Calculated properties

We ran DFT-HSE06 on Mg8C8GeN15 (space group P1) (middle pair) (remark: doubtful: it includes the strain energy of another functional's geometry) and found that its interaction energy of the pair (negative for attraction) is -2.698 eV.
When ZnRhSr (space group Pnma) is calculated with optB88-vdW, the density of states within about 0.4 eV of the Fermi level is 0.484 states/eV per atom.
When the (110) Ti5CN4 surface (space group I4/mmm) (8.4 Å thick film) is calculated with DFT-PBEsol, the surface energy is 1.57 J/m2.
We ran SOGGA on Mg3RuPd2In3 (space group P-62m) and found that its theoretical band gap is 0.00 eV.